First-principles data

| compound | symmetry | system | functional | remark | result |
|---|---|---|---|---|---|
| cuprite Cu2O | - | nitrogen-on-oxygen substitution next to a chlorine-on-oxygen substitution (N_O–Cl_O), charge 0, atom: Cl with 4 Cu at 2.14 to 2.80 Å, part of the defect | r2SCAN ΔSCF | such values missed their lab check, which had only other elements | Cl 2p core-level binding energy shift relative to substitutional Cl on the O site in charge state +1 -1.39 eV; Cl 2p initial-state CLS vs. Cl_O (q = +1) -1.41 eV; core-hole screening contribution to the Cl 2p binding-energy shift with respect to substitutional Cl_O with charge +1 0.02 eV |
| clean Mo(110) | - | band of the bend of SiH bonded to three Mo (the higher in wavenumber of 2 such; 2 modes per cell) at the reacting site after the step Si2H6 → SiH3* + SiH3*, 1.1 nm² cell | r2SCAN+rVV10 | such values missed their lab check in r2SCAN+rVV10; the product may have lower forms | intensity-weighted band centre (harmonic) 638 1/cm; harmonic wavenumber ν̃ of the deuterated analogue (D instead of H) 470 1/cm |
| RhAl(110)/FE-HfO2(001) (Pca2_1)/RhAl(110) junction at zero bias (short circuit) | - | 8 cation planes thick, CsCl-type RhAl strained to fit the film, abrupt single-domain model, polarization counted from cubic fluorite, polarized from bottom to top, with one O moved from the film's outermost layer into the electrode at the bottom interface, one per 79 Å², neutral cell, planes counted from the interface that the polarization points away from | r2SCAN+rVV10 | not checked against measurements; an electrode reconstructed | Fermi-level-referenced band shift from the defect at cation plane 1 -0.04 eV; Fermi-level-referenced band shift from the defect at cation plane 2 -0.16 eV; Fermi-level-referenced band shift from the defect at cation plane 3 -0.17 eV; Fermi-level-referenced band shift from the defect at cation plane 4 -0.13 eV; Fermi-level-referenced band shift from the defect at cation plane 5 -0.09 eV; Fermi-level-referenced band shift from the defect at cation plane 6 -0.06 eV |
| fluorinated α-Al2O3(1-102) with surface densities of 8.2 nm⁻² terminal F and 8.2 nm⁻² bridging F | - | etch step *AlF + *O + HF(g) + HF(g) → *AlF-F + *O-H + HF(g), where F is shared with Al (HF splitting its H-F bond over AlF and O, with a second HF as the proton's relay), at a site with one Al that starts bonded to O at 1.83, O at 1.85, O at 1.88, O at 1.94, O at 2.00 and F at 1.93 Å, 1.22 nm² cell | r2SCAN+rVV10 | the saddle covers only a later part of the step; the surface is metastable, as it has a lower form | Δμ_z per cell (TS − initial surface, z pointing out of the surface) 1.29 e Å |
| Pd-site Na in amorphous Pd80Si20 | - | mean over sites | PBEsol on r2SCAN geometries | not checked against measurements; a learned potential made the glass; only 1 site gave a value; sites were chosen for an easy hop of the host's atom | attractive interaction energy with a neighbouring Pd vacancy (negative if repulsive) 0.66 eV |
| Y on W's site in amorphous W39Si23N38 | - | mean over sites | r²SCAN | not checked against measurements; a learned potential made the glass | substitutional formation energy referenced to bulk Y and bulk W -1.43 eV |
| w-AlN | - | zirconium-on-aluminum substitution next to a boron-on-aluminum substitution (Zr_Al–B_Al), in its lowest form at each charge | HSE06 | not checked against measurements | relaxation volume (charge state +1, electron reservoir at the VBM) -2.2 Å^3; relaxation volume for q = +1, E_F at the CBM 4.8 Å^3; gradient of formation energy against tensile biaxial strain, (001) plane, charge +1, p-type limit (E_F at VBM) 84 meV/%; dE_f/dε for uniaxial stress ∥ [100] (ε > 0 in tension, q = +1, E_F = E_VBM, min. over orientations) 16 meV/%; maximum strain derivative of the defect formation energy over orientations, uniaxial tension along [100], charge state +1, Fermi level at the VBM 36 meV/% |
| amorphous In-Zn oxide (In:Zn = 1:2) | - | Zn atom (bonded to 4 O; 3.81 Å from the defect) at an O vacancy (charge 0; the missing O was bonded to 4 Zn; nearest metals Zn at 1.4 Å, Zn at 1.6 Å, Zn at 1.7 Å, Zn at 2.3 Å and Zn at 3.1 Å) | HSE06 on r2SCAN geometries | such values missed their lab check; a learned potential made the glass | ⁶⁷Zn C_Q 12.8 MHz |
| CHCHC* → CHC* + CH* on the Si-terminated HfSi(210) surface (b < c < a) | - | - | rev-vdW-DF2 | this method missed its lab check | activation energy from the adsorbed reactant 1.68 eV |
| monoclinic ZrO2 | No. 14 | tantalum-on-zirconium substitution next to a magnesium-on-zirconium substitution (Ta_Zr–Mg_Zr), charge -2, spin 1/2, about C1 symmetry, nucleus: Zr with 7 O at 2.07 to 2.26 Å, 3.47 Å from the atom with the most spin | r2SCAN on HSE06 geometries | hardly checked against measurements for such a metal; the isotropic part lacks core polarization; in a test radical the isotropic part was over 25% off the all-electron value | axial hyperfine parameter b of ⁹¹Zr (defined by A∥ = a + 2b) -0.89 MHz |
| tetragonal ordered In0.5Al0.5P | No. 115 | titanium-on-aluminum substitution (Ti_Al) | DD-RSH-CAM | - | Ti–P nearest-neighbour bond length for charge +1 2.39 angstrom; off-centre displacement of the Ti atom at charge +1 0.00 angstrom; Ti–P nearest-neighbour bond length for charge 0 2.46 angstrom; off-centre displacement of the Ti atom at charge 0 0.00 angstrom; Ti–P nearest-neighbour bond length for charge -1 2.51 angstrom; off-centre displacement of the Ti atom at charge -1 0.00 angstrom |
| clean (-111) surface of HfO2 in the monoclinic phase | - | band of the rock of CH3 bonded to Si (the highest in wavenumber of 3 such; 2 modes per cell) at the reacting site after the step SiMe2(NMe2)2 → SiMe2(NMe2)* + NMe2*, 1.3 nm² cell | PBEsol | such values missed their lab check in r2SCAN+rVV10; the product may have lower forms | intensity-weighted band centre (harmonic) 807 1/cm |